| Compound | Space group | System | Functional | Remark | Result |
|---|---|---|---|---|---|
| β-Si3N4 | P63/m | vacancy of Si, net spin 0 μB at charge -2 and 1 μB at charge -3 | DD-r2SCAN | - | charge-state transition level (-2/-3) referenced to the VBM 3.24 eV; charge-state transition level (-2/-3) under the CBM 3.71 eV |
| Si(111), with one H on each top Si atom | - | band of the N-C stretch of CH3 bonded to N (mixed with the C-C stretch of CH3 bonded to C; 3 modes per cell) at the reacting site after the step Si-H* + Hf(NEtMe)4 → Si-Hf(NEtMe)3* + HNEtMe, 1.2 nm² cell | rev-vdW-DF2 | not checked against measurements; the product may have lower forms | IR intensity per cell with the field normal to the surface 7.2 km/mol |
| B2 RuAl | Pm-3m | Ag on Al's site | PBEsol | not checked against measurements | V_rel 4.0 Å3; slope of the defect formation energy versus biaxial strain in the (001) plane (tensile positive) -57 meV/%; dE_f/dε (uniaxial stress ∥ [100], tensile ε > 0) -19 meV/% |
| Ru | P63/mmc | interstitial N at the prismatic ⟨a⟩ edge dislocation, Burgers vector 1/3⟨11-20⟩, line along [0001], glide plane (1-100), one defect per 8.5 Å of line | PBEsol | - | distance between N and its closest neighboring atom at the core 1.95 Å; Löwdin Q(N), core site -0.61 e; distance from the dislocation core center to the most stable site 1.5 Å; excess Voronoi volume of the lowest-energy site, evaluated in the undecorated dislocation core 10.6 % |
| α-Al2O3 | R-3c | Pd on Al's site, net spin 1 μB at charge 0 and 2 μB at charge -1 | HISS | such values missed their lab check | vertical emission energy for radiative electron capture at charge state 0 3.85 eV; Franck-Condon photoionization energy for electron release from charge -1 6.98 eV; photon energy of vertical emission on hole capture at charge -1, if radiative 2.47 eV; E_opt (vertical), hole photoionization to the valence band from charge 0 5.60 eV |
| OCH₃-covered SiO₂(101) in the α-cristobalite phase with an areal density of 4.9 OCH₃/nm² | - | reaction OMe* + aniline → NHPh* + MeOH, surface cell area 1.63 nm² | HSE06-D3(BJ)//r2SCAN+rVV10 | not checked against measurements | ΔE_rxn (separated reactants → adsorbed products) -0.17 eV; ΔE_r for non-interacting reactants going to non-interacting products 0.15 eV; reaction energy for desorption of the gaseous product 0.32 eV |
| bare (110) face of molybdenum | - | reaction HfCl4 → HfCl3* + Cl* at a full inhibitor layer of ethanol (bound by EtOH → C2H5O* + ½ H2; 5.9 per nm²), less one molecule per cell,, surface cell area 1.54 nm², p = 10 Pa | transition-state theory on rev-vdW-DF2//r2SCAN+rVV10 | not checked against measurements; from a constrained structure, not a true saddle; its electronic state is in doubt; the inhibitors move aside, over an unknown barrier; the reference layer relaxed to a lower form; the top may be a constrained point on the way into the layer; with estimated vibrations | log10[k(250 °C)/s⁻¹] for the adsorbed precursor state reacting 6.0 |
| cubic rocksalt (B1) Al₀.₇₅Sc₀.₂₅N with 8.33% lanthanum substitution on the cation sublattice | - | fully relaxed Al₃₂Sc₁₂La₄N₄₈ supercell, one special quasi-random structure | r2SCAN+rVV10 | not checked against measurements | unit-cell dimension a 4.348 Å |